compound	system	theory	remark	Ru 3d5/2 binding energy (referenced to the Fermi level, calibrated to one measured line) [eV]	Ru 3d5/2 binding energy shift relative to the substrate peak [eV]
Ru(0001), with a quarter layer of O in hcp hollows (2×2)	surface Ru atom (bonded to O and 9 Ru, and to Mo of the adsorbate; 1.2 Å below the adsorbate-free surface's top heavy atom; one of 2 alike) beside reacted Mo(C6H6)2 (split into C6H6Mo (on O and Ru) and C6H6 (with no bond to the surface)), coverage 0.99 per nm²	PBEsol ΔSCF on r2SCAN+rVV10 geometries	its lab check passed, but had no case like this; other products may be lower	280.07	0.07